{"compound": "FeInGaAlO6", "space_group": "P3m1, trigonal", "method": "r²SCAN+U", "E_f [eV per atom]": -2.22}
{"compound": "Zn2CoF6", "space_group": "Pbcn", "method": "r²SCAN+U+rVV10", "E_f [eV per atom]": -2.51}
{"compound": "BaY2TiO6", "space_group": "P42/n, tetragonal", "method": "r²SCAN", "E_f [eV per atom]": -3.52}
{"compound": "CuCo2FeO5", "space_group": "Cm", "method": "r²SCAN+U", "E_f [eV per atom]": -1.18}
{"compound": "Ni2SiTe4", "space_group": "P21/m, monoclinic", "method": "r²SCAN+rVV10", "E_f [eV per atom]": -0.17}
{"compound": "Ag2Bi2O3", "space_group": "P-1", "method": "r²SCAN+rVV10", "E_f [eV per atom]": -0.89}
{"compound": "Pd2HfTaSe6", "space_group": "C2/m", "method": "r²SCAN+rVV10", "E_f [eV per atom]": -0.86}
{"compound": "SiB2CS2", "space_group": "R3m, rhombohedral", "method": "r²SCAN+rVV10", "E_f [eV per atom]": -0.41}
{"compound": "BaTi5Al3", "space_group": "P4/mmm", "method": "r²SCAN", "E_f [eV per atom]": -0.08}
{"compound": "Cs4NaPbNS3", "space_group": "P1, triclinic", "method": "r²SCAN", "E_f [eV per atom]": -0.98}
{"compound": "Sc(AsF6)F2", "space_group": "P212121, orthorhombic", "method": "r²SCAN", "E_f [eV per atom]": -3.03}
{"compound": "BaSrVWO6", "space_group": "R-3m, rhombohedral", "method": "HSE06", "E_f [eV per atom]": -2.75}
{"compound": "CsRbPa2Te6", "space_group": "Fm-3m, cubic", "method": "r²SCAN+rVV10", "E_f [eV per atom]": -1.10}
{"compound": "HfF", "space_group": "Pm-3m", "method": "r²SCAN", "E_f [eV per atom]": -1.83}
{"compound": "CuSn2Bi3", "space_group": "P-3m1, trigonal", "method": "r²SCAN+rVV10", "E_f [eV per atom]": 0.17}
{"compound": "Pb3O2", "space_group": "Cmme", "method": "r²SCAN+rVV10", "E_f [eV per atom]": -0.90}
{"compound": "Ag3Sn6As", "space_group": "P21/m, monoclinic", "method": "r²SCAN", "E_f [eV per atom]": 0.04}
{"compound": "KZn2Po2", "space_group": "P1, triclinic", "method": "r²SCAN", "E_f [eV per atom]": -0.51}
{"compound": "HgNiSe2", "space_group": "P1, triclinic", "method": "r²SCAN+rVV10", "E_f [eV per atom]": -0.29}
{"compound": "As2TeSeS", "space_group": "P21/c, monoclinic", "method": "optB86b-vdW", "E_f [eV per atom]": -0.08}
{"compound": "Ti6CuGa", "space_group": "P4/mmm, tetragonal", "method": "r²SCAN", "E_f [eV per atom]": -0.09}
{"compound": "Bi2Zn2Mn3In4Te8", "space_group": "P-3m1, trigonal", "method": "r²SCAN+rVV10", "E_f [eV per atom]": -0.34}
{"compound": "Fe2TeI3", "space_group": "P3m1", "method": "HSE06", "E_f [eV per atom]": -0.43}
{"compound": "TiAu4", "space_group": "I4/m, tetragonal", "method": "r²SCAN", "E_f [eV per atom]": -0.31}